YSc2Sb (P42/n)
functional: r2SCAN+rVV10
volume: 25.9 Å³/atom

tetragonal Sc8Te (I4/mmm, no. 139), (301) surface plane
functional: DFT-r2SCAN
electron work function: 3.57 eV

Bi5Ti2O12 (C2/m)
functional: DFT-r2SCAN
elongation of the equilibrium crystal habit: 1.15
flatness of the equilibrium crystal shape: 1.48
surface area fraction of the dominant form on the equilibrium crystal shape: 29 %
weighted surface energy of the Wulff shape: 0.403 J/m^2
formation energy of a 5 nm nanoparticle: -1.820 eV/atom
sphericity of the Wulff shape: 0.89

tetragonal NaMg4(AsO4)3 (I-42d, no. 122), (116) surface plane
functional: r2SCAN+rVV10
γ_surf: 1.34 J/m^2